Simulation summary

- gaseous Mo(O)H⁺, triplet, cation of: hydridooxomolybdenum: ωB97M-V//ωB97X-D3(BJ) (remark: the singlet is spin-contaminated, so the true gap may differ much) singlet–triplet electronic energy gap (ES − ET) 0.21 eV
- amorphous In-Ga mixed oxide with a molar In-to-Ga ratio of 2:1, In atom (bonded to 5 O; 3.98 Å from the defect) at an O vacancy holding two H (charge 0; as two H on metals; the missing O was bonded to 4 In; nearest metals In at 2.1 Å, In at 2.2 Å, In at 2.6 Å, In at 2.6 Å and In at 3.5 Å): r²SCAN (remark: not checked against measurements; a learned potential made the glass; with the core hole its sign may differ) initial-state In 1s core-level binding energy shift relative to the In average in the defect-free film 0.21 eV, initial-state contribution to the In 1s binding energy shift, referenced to the same atom with no defect present 0.28 eV
- W (Im-3m), Cl migration by the interstitial mechanism: r²SCAN+rVV10 on rescaled r²SCAN geometries (remark: not checked against measurements) 3D migration energy barrier Em without zero-point correction 0.18 eV, migration energy Em for three-dimensional diffusion including r2SCAN ZPE 0.16 eV
- CH3-terminated amorphous SiO2 (4.1 Si-CH3 nm⁻²), Cl atom (bonded to Zr; Cl-Zr 2.41 Å; one of 2 alike) of intact adsorbed ZrCl4, surface concentration Γ = 0.69 nm⁻²: r²SCAN on r²SCAN+rVV10 geometries (remark: one small patch, and a learned potential made the glass; at best metastable, as a reacted form is lower) Cl Bader charge (ground state) -0.64 e, Bader charge on Cl in the core-hole state, including the charge of the hole 0.06 e, core-hole-induced increase in the adsorbate's Bader electron count (overestimates CT) 0.09
- MoP (P-6m2): PBEsol on rescaled r²SCAN geometries (remark: not checked against measurements) bulk Sharvin conductance per unit area in the [1-210] direction at 300 K 0.628 ×10¹⁵ S/m²
- amorphous InGaZnO4 generated with a cooling rate of 270 K/ps, O atom (bonded to 2 In, 1 Ga and 1 Zn; 2.69 Å from the defect) at an O vacancy holding one H (charge -1; as H on metal; the missing O was bonded to 2 In and 1 Ga; nearest metals Ga at 1.6 Å, In at 2.1 Å, In at 2.7 Å, Ga at 3.5 Å and Ga at 3.6 Å): HSE06 on r²SCAN geometries (remark: such values missed their lab check; a learned potential made the glass; it may ionize in a larger cell; metals trap two of the electrons, and in HSE06 such forms are almost never as stable as charge +1) C_Q (e²qQ/h) of ¹⁷O 4.06 MHz
- aqueous oxidation of the Si-H bond of Si(OSiH3)3-H (a cluster model of silicon's native oxide) by peracetic acid, 3 more waters included explicitly, 1 mol dm⁻³ etchant, oxidation proceeds stepwise: LC-ωPBE-D3(BJ)/SMD//B3LYP-D4 (remark: this method missed its lab check; in ωB97M-V/SMD it lies below a neighboring minimum, so is no barrier from that side) ΔG‡(TS1) vs. separated reactants (Si–O formation + H transfer, 25 °C) 72.0 kJ mol⁻¹
- NbOI2-type monolayer of NbOI2 at the transition state of uniform polarization reversal, doped by two symmetric gates, carriers at 300 K, atoms held fixed: r²SCAN+rVV10 (remark: not checked against measurements) electronic free energy relative to its polar form with 10×10¹³ holes per cm² 13.01 meV per 8-atom cell, electronic free energy relative to its polar form with 3×10¹³ holes per cm² 11.76 meV per 8-atom cell, electronic free energy relative to its polar form with 1×10¹³ holes per cm² 11.38 meV per 8-atom cell, electronic free energy relative to its polar form with no carriers 11.19 meV per 8-atom cell, electronic free energy relative to its polar form with 1×10¹³ electrons per cm² 9.03 meV per 8-atom cell, electronic free energy relative to its polar form with 3×10¹³ electrons per cm² 4.81 meV per 8-atom cell